Simulation summary

When the Langmuir–Hinshelwood step Al(CH3)(a) + H(a) → Al(a) + CH4(a) on the (10-15) face of Ru is calculated with harmonic transition-state theory on r2SCAN+rVV10//rev-vdW-DF2 (remark: the same calculation in rev-vdW-DF2 missed its lab check on barriers), the log10 of the forward rate constant in site⁻¹ s⁻¹ at 200 °C and unit coverages is -2.5, the log10 of the forward rate constant in site⁻¹ s⁻¹ at 300 °C and unit coverages is 0.1, the log10 of the forward rate constant in site⁻¹ s⁻¹ at 400 °C and unit coverages is 2.0 and the log10 of the reverse rate constant in s⁻¹ at 300 °C, per site at unit coverages is 2.2.